Computed values

Crystal  Space group  Case  Method  Remark  Result
bond scission in CH3OH* to give CH3* and OH* on Mo(110) with a pre-existing N(CH3)2 adlayer of density 4.5 nm⁻²  -  1.12 nm² cell  r2SCAN+rVV10//rev-vdW-DF2  not checked against measurements; the layer rearranges into a higher form than its reference, and a lower one may exist  reaction energy for separately adsorbed reactants and products -1.91 eV
Q³ α-cristobalite SiO2(101) surface (4.9 SiOH nm⁻²)  -  band of the Si-O stretch of OH bonded to Hf and Si (mixed with the Si-O stretch of OH bonded to Ga and Si; one mode per cell) at the reacting site after the step Ga-O-H* + HfCl4 → Ga-O-HfCl3* + HCl (earlier: GaMe3 binds at O-H and loses Me as CH4, then H2O replaces the grafted group's Me with OH, releasing CH4 (twice)), 1.6 nm² cell  r2SCAN+rVV10  not checked against measurements; the product may have lower forms  infrared intensity per cell for polarization perpendicular to the surface 57 km/mol
hydroxylated α-Al2O3(0001), with 15.3 bridging OH per nm²  -  reaction O-H* + O-AlH2(NEtMe2)* → (O)2AlH(NEtMe2)* + H2 (later ligand exchange; following O-H* + AlH3(NEtMe2) → O-AlH2(NEtMe2)* + H2; the grafted Al is bonded to one O and one OH of the surface), 1.37 nm² cell  r2SCAN+rVV10  this method missed its lab check on barriers  E_a 0.53 eV
one Mn atom on free-standing pristine monolayer 1H-WSe2, at 2% biaxial tension  -  -  HSE06+rVV10 on r2SCAN+rVV10 geometries  the same calculation in r2SCAN+rVV10 missed its lab check  depth of the deepest binding site below the free-atom energy (positive if bound) -0.05 eV; E_TS − E_free atom for penetration through the sheet 0.81 eV
oxygen vacancy near the HfSiO4/Si(001) interface  -  1.2 Å into the amorphous HfSiO4 from interface 2, the lower (001) face of Si against HfSiO4, at a site bonded to 1 Hf + 1 Si  TASK  one site in one model; shallow levels aren't counted  single stable charge state over the full range of E_F in the Si gap 0.00 e
O-covered Ir(100) at a coverage of 13.6 O atoms/nm², starting from the clean surface  -  reaction 1/2 O2(g) → O(surface), 1.18 nm² cell  RPBE//r2SCAN+rVV10  r2SCAN+rVV10 missed its lab check  coverage-averaged reaction energy, 0 → this coverage -1.27 eV; coverage-averaged reaction energy, 10.2 nm⁻² → this coverage -0.98 eV
(110) surface of tungsten, initially bare, with 7.1 chlorine atoms added per square nanometer  -  recoil ejection of W from the surface, kick along the outward normal to the W atom, which has 10 W-W and 2 W-Cl bonds to the surface and lies 1.93 Å below the highest atom, 0.85 nm² cell at 0 K, one trajectory after a recoil of 13.18 eV, the departing fragment being the kicked atoms with any ligands that hung on them, less any that have broken away  r2SCAN molecular dynamics  -  restoring force on the departing fragment at 15.07 fs 4.80 eV/Å; restoring force on the departing fragment at 31.36 fs 6.08 eV/Å; restoring force on the departing fragment at 47.26 fs 3.57 eV/Å; restoring force on the departing fragment at 69.23 fs 3.11 eV/Å; restoring force on the departing fragment at 95 fs 2.69 eV/Å; restoring force on the departing fragment at 121.79 fs 1.94 eV/Å
gaseous VCp(OH)  -  name: (cyclopentadienyl)(hydroxo)vanadium  ωB97M-V//ωB97X-D3(BJ)  the ion is at best metastable  V 4s weight in the excess-electron MO of the relaxed anion 36 %; V 3d weight in the excess-electron MO of the relaxed anion 30 %; C 2p weight in the excess-electron MO of the relaxed anion 5 %; proportion of the added electron's orbital lying outside the occupied shells of the free atoms at the optimized anion geometry 26 %; rms radius of the added electron's orbital at the anion equilibrium geometry 2.7 angstrom
the first transition state in the aqueous cleavage of the Si-O bond of Si(OH)F2-OSi(OH)3 (a cluster model of SiO2) by H2F3⁻  -  3 further explicit waters, etchant at 1 mol/L, associative path; at this point: Si-F forms  B3LYP-D4/C-PCM  -  Si–O_LG distance (LG: leaving group) 1.609 angstrom; imaginary frequency (absolute value) 193 cm-1; d(Si–F) of the forming bond 2.277 angstrom; angle θ between the incipient bond and the bond to the leaving group (LG) 84 deg
tetragonal (P42/nmc) Hf0.25Zr0.75O2 with Ga on 6.25% of the cation sites and compensating vacancies on 1.56% of the O sites  -  stress-free, one quasi-random Zr23Hf7Ga2O63 cell  r2SCAN+rVV10  -  mean Ga charge state from Bader partitioning, positive for electron loss 1.99 e; mean Zr charge state from Bader partitioning, positive for electron loss 2.69 e; mean Hf charge state from Bader partitioning, positive for electron loss 2.73 e; mean O charge state from Bader partitioning, positive for electron loss -1.35 e
boron nitride  F-43m  pair made of a boron vacancy and oxygen incorporated on the nitrogen sublattice (V_B–O_N), charge +1, spin 3/2, about C3v symmetry, nucleus: N with 4 B at 1.57 Å, 2.41 Å from the atom with the most spin, mean of 3 alike  HSE06  a state with opposed spins is lower; not HSE06's ground state  ¹⁴N HFC principal value A_ii (lowest in magnitude) 1.57 MHz; principal component of A(¹⁴N) with the second-largest magnitude 1.58 MHz; largest-magnitude principal value of the ¹⁴N hyperfine tensor 5.30 MHz; core-polarization contribution to the ¹⁴N isotropic hyperfine coupling constant -1.13 MHz
zinc-blende indium(III) phosphide  -  chromium incorporated on the indium sublattice (Cr_In), neutral, 3 unpaired electrons  PBEsol (partly with r2SCAN force constants) + T-matrix and Boltzmann transport  the same calculation in r2SCAN missed its lab check; leaves out scattering by the defect's spin or reorientation; rough, as its electronic state depends on the k-points; sensitive to a small gap between the defect's levels  lattice contribution to the thermal conductivity at 300 K with 1 × 10¹⁷ defects per cm³ 50.5 W/m·K; lattice component of the thermal conductivity at 300 K with 1 × 10¹⁸ defects per cm³ 46.2 W/m·K; κ_ph (T = 300 K, n_def = 1 × 10¹⁹ cm⁻³) 30.1 W/m·K; lattice thermal conductivity κ_L (300 K, 1e20 defects/cm³) 11.3 W/m·K
diplatinum silicide  I4/mmm  defect formed when N substituted on the Pt site rearranges  r²SCAN  not checked against measurements; a host atom left its site as it relaxed  formation energy relative to the most stable N site in the extreme Pt-rich limit, where a native defect has zero formation energy 0.12 eV; formation energy relative to the most stable N site in the extreme Si-rich limit, where a native defect has zero formation energy 0.00 eV; ΔE_f relative to the most stable N site (midpoint chemical potentials) 0.00 eV
amorphous In-Ga-Zn oxide (In:Ga:Zn = 1:3:6)  -  Zn atom (bonded to 4 O at 1.91 to 2.01 Å), defect-free, quenched sample 8  HSE06 on r2SCAN geometries  such values missed their lab check; a learned potential made the glass; the sign means little, as η is near 1  ⁶⁷Zn C_Q -22.1 MHz
interstitial H near Si3N4 on polar Al0.25Ga0.75N faces  -  5.7 Å into the amorphous Si3N4 from interface 2, the N face, (000-1), of Al0.25Ga0.75N against Si3N4, bonded to 1 N at charge +1, bonded to 1 Si at charge -1  r²SCAN  one site in one model; its rebonding leaves an atom further out short of a bond; the defect moves or rebonds away from this site; the H stays a proton, with its electrons on the stack's own atoms; its depth differs with its charge; the same calculation in HSE06 missed its lab check  disproportionation energy U_eff for 2 D^q → D^(q+1) + D^(q−1), q = 0 -3.53 eV
reaction Zr(cyclo[C(CH2)CHCHCHCH])(MeCp)* → Zr(MeCp)* + cyclo[C(CH2)CHCHCHCH]* on Si-terminated ZrSi2(021) (axes c < a < b)  -  -  harmonic transition-state theory on r2SCAN+rVV10//rev-vdW-DF2  the same calculation in rev-vdW-DF2 missed its lab check on barriers; a lower path, on which other bonds change too, may exist; only an estimate, as no saddle converged  log₁₀ of the forward rate constant k_f (s⁻¹) at 200 °C -4.5; log₁₀ of the forward rate constant k_f (s⁻¹) at 300 °C -1.2; log₁₀ of the forward rate constant k_f (s⁻¹) at 400 °C 1.1; log10 of the reverse rate constant in s⁻¹ at 300 °C, per site at unit coverages -6.2